Calculated properties

Ga6PAs5 (Cm), (010) surface, 18.2 Å film | DFT (PBE) | ionization energy 4.92 eV
hexagonal Al4P2S3 (P-6m2, hexagonal), (11-20) face, film 7.5 angstroms in thickness | DFT (PBE) | surface energy 0.83 J/m2